Calculated properties

Compound & Case & Theory & Remark & Result \\
\hline
OH-functionalized 4H-SiC(0001) with one group on each top-layer Si atom & reaction O-H* + Hf(OtBu)4 → O-Hf(OtBu)3* + tBuOH (Hf(OtBu)4 = tetrakis(tert-butoxo)hafnium), supercell area of 1.80 nm² & r2SCAN+rVV10 & not checked against measurements; on the hexagonally stacked one of this polytype's two terraces; the gaseous product is hardly bound there & reaction energy with the products still adsorbed, referenced to the separated reactants -1.36 eV \\
amorphous HfO$_2$ with 6.7 OH/nm² & reaction O-H* + SiH3Cl → O-SiH3* + HCl, supercell area of 1.19 nm² & optB88-vdW//r2SCAN+rVV10 & not checked against measurements; one patch of a glass that a learned potential made; other bonds change too & reaction energy with the products still adsorbed, referenced to the separated reactants -0.49 eV; E(separated products) − E(separated reactants) -0.14 eV; E$_{des}$ of the gaseous product 0.36 eV \\
Ru(0001)-(2×2)-O (0.25 ML, hcp sites) & reaction Hf(MeCp)2Me(OMe) → Hf(MeCp)2Me* + OMe* (Hf(MeCp)2Me(OMe) = methoxo(methyl)bis(methylcyclopentadienyl)hafnium), supercell area of 1.01 nm² & r2SCAN+rVV10 & not checked against measurements & reaction energy with the products still adsorbed, referenced to the separated reactants -2.17 eV \\
clean (110) surface of tungsten & reaction MoO2Cl2 → MoOCl2* + O* at a full inhibitor layer of butanethiol (bound by BuSH → C4H9S* + ½ H2; 6.1 per nm²), less one molecule per cell,, supercell area of 1.48 nm² & optB88-vdW//r2SCAN+rVV10 & not checked against measurements; the reference layer relaxed to a lower form & reaction energy with the products still adsorbed, referenced to the separated reactants -3.96 eV \\
Si(100)-(2×1), with one OH and one H on each dimer, and every OH on the same side of the row & reaction Si-H* + Ru(tmm)(CO)3 → Si-Ru(CO)3(tmm·H)* (Ru(tmm)(CO)3 = tricarbonyl(trimethylenemethane)ruthenium), 1.18 nm² cell & HSE06-D3(BJ)//r2SCAN+rVV10 & not checked against measurements & reaction energy with the products still adsorbed, referenced to the separated reactants -0.90 eV \\
clean (111) surface of copper & reaction [C2H4S2]H* + HfCl4 → [C2H4S2]HfCl3* + HCl at a full inhibitor layer of 1,2-ethanedithiol (bound by ethanedithiol → C2H5S2* + ½ H2; 6.1 per nm²), supercell area of 1.48 nm² & optB88-vdW//r2SCAN+rVV10 & not checked against measurements & reaction energy with the products still adsorbed, referenced to the separated reactants -0.18 eV \\
bare TiN(100) & reaction [C6H5N]H* + Si2Cl6 → [C6H5N]Si(SiCl3)Cl2* + HCl at a full inhibitor layer of aniline (bound by aniline → C6H6N* + ½ H2; 4.5 per nm²), less one molecule per cell,, 1.78 nm² cell & rev-vdW-DF2//r2SCAN+rVV10 & not checked against measurements & E(separated products) − E(separated reactants) 1.33 eV \\
amorphous SiO$_2$ with 4.1 OH/nm² & reaction O-H* + Ru(EtCp)2 → O-Ru(EtCp)* + EtCpH (Ru(EtCp)2 = bis(ethylcyclopentadienyl)ruthenium) at a full inhibitor layer of (dimethylamino)dimethyl(3,3,3-trifluoropropyl)silane (bound by SiMe2(C2H4CF3)(NMe2) + H* → SiC5H10F3* + C2H7N; 2.1 per nm²), less one molecule per cell,, supercell area of 1.45 nm² & r2SCAN+rVV10 & not checked against measurements; one patch of a glass that a learned potential made; the slab has a lower form & reaction energy with the products still adsorbed, referenced to the separated reactants 0.28 eV; E(separated products) − E(separated reactants) 1.77 eV \\
clean (111) surface of iridium & reaction Ru(EtCp)2 → C14H17Ru* + H* (by C-H scission; Ru(EtCp)2 = bis(ethylcyclopentadienyl)ruthenium), supercell area of 1.02 nm² & r2SCAN+rVV10 & not checked against measurements & reaction energy before product desorption, relative to the separated reactants, with the surface annealed -2.85 eV \\
clean (110) surface of molybdenum & reaction Ru(cymene)(chd) → Ru(cymene)* + chd* (Ru(cymene)(chd) = (1,3-cyclohexadiene)(p-cymene)ruthenium), supercell area of 1.12 nm² & RPBE//r2SCAN+rVV10 & not checked against measurements & reaction energy before product desorption, relative to the separated reactants, with the surface annealed -1.21 eV \\
bare Co(0001) & reaction Co(CO)3(NO) → O* + C3CoNO3*, 0.84 nm² cell & optB88-vdW//r2SCAN+rVV10 & not checked against measurements & reaction energy before product desorption, relative to the separated reactants, with the surface annealed -4.32 eV \\
dimerized (100) face of Si$_{0.5}$Ge$_{0.5}$ (2×1 reconstruction, every dimer atom singly H-terminated) & reaction Ge-H* + MoO2Cl2 → Ge-Cl* + MoHO2Cl, supercell area of 1.22 nm² & rev-vdW-DF2//r2SCAN+rVV10 & not checked against measurements; one random arrangement of the alloy & reaction energy with the products still adsorbed, referenced to the separated reactants 0.22 eV; E(separated products) − E(separated reactants) 0.61 eV; E$_{des}$ of the gaseous product 0.40 eV \\
a-MoO$_3$ surface (4.1 OH nm⁻²) representing the native oxide of molybdenum & reaction O-H* + Ru(PhEt)(Et-chd) → O-Ru(PhEt)(Et-chd·H)* (Ru(PhEt)(Et-chd) = (1-ethyl-1,4-cyclohexadiene)(ethylbenzene)ruthenium), supercell area of 1.46 nm² & HSE06-D3(BJ)//r2SCAN+rVV10 & not checked against measurements; one patch of a glass that a learned potential made & reaction energy before product desorption, relative to the separated reactants, with the surface annealed -1.75 eV \\
amorphous Si$_3$N$_4$ surface with 4.3 F atoms and 4.3 NH groups per nm² & reaction Ru(EtCp)2 → Ru(EtCp)* + EtCp* (opening one of the surface's Si-N bonds; Ru(EtCp)2 = bis(ethylcyclopentadienyl)ruthenium), supercell area of 1.16 nm² & r2SCAN+rVV10 & not checked against measurements; its edge-sharing tetrahedra may be unusually reactive; one patch of a glass that a learned potential made; the slab has a lower form & reaction energy with the products still adsorbed, referenced to the separated reactants 1.86 eV \\
wurtzite-structure (B4) CoO(0001) with 5.7 bridging OH per nm², standing in for the native oxide of cobalt & reaction O-H* + MoO2Cl2 → O-MoO2Cl* + HCl at a full inhibitor layer of acetylacetone (enol) (bound by Hacac + OH* → C5H7O2* + H2O; 2.8 per nm²), supercell area of 1.40 nm² & r2SCAN+rVV10 & not checked against measurements & E(separated products) − E(separated reactants) -0.93 eV \\